Simulation summary

We ran DFT (PBEsol) on hexagonal TaCu₃ [P6̄m2] (remark: without LO-TO splitting) and found that its highest-frequency Γ mode without LO–TO splitting is 246 1/cm.
We ran MACE-MPA-0 (machine-learned potential) on hexagonal K₂Ag₂SeTe [P6̄m2] (remark: without LO-TO splitting) and found that its highest-frequency Γ mode without LO–TO splitting is 159 1/cm.
When RbIr2As2 [I4/mmm] is calculated with r2SCAN meta-GGA (remark: without LO-TO splitting), the highest-frequency Γ mode without LO–TO splitting is 261 1/cm.
We ran DFT (PBEsol) on rhombohedral K₃TaSeTe₃ [R3m] (+1.6% uniaxial strain along [1-100]) (remark: without LO-TO splitting) and found that its highest-frequency Γ mode without LO–TO splitting is 278 1/cm.
When tetragonal Ta₃MoW₄ [P4/mmm] is calculated with PET-OMAD-S (machine-learned potential) (remark: without LO-TO splitting), the highest-frequency Γ mode without LO–TO splitting is 237 1/cm.
When rhombohedral CaHfN₂ [R3̄m] is calculated with r2SCAN meta-GGA (remark: without LO-TO splitting), the highest-frequency Γ mode without LO–TO splitting is 637 1/cm.
We ran r2SCAN meta-GGA on rhombohedral Mg₂Pb₃S₃Se₂ [R3̄m] (+2% biaxial strain in the (10-10) plane, other dimensions held) (remark: without LO-TO splitting) and found that its highest-frequency Γ mode without LO–TO splitting is 293 1/cm.
When hexagonal La₂PdCuGe₂ [P6̄m2] is calculated with r2SCAN meta-GGA (remark: without LO-TO splitting), the highest-frequency Γ mode without LO–TO splitting is 227 1/cm.